Formula & Space group & Functional & Theoretical gap between filled and empty levels [eV] \\
\hline
Na2LiSc3S6 & P2/m & DFT-PBE & 0.101 \\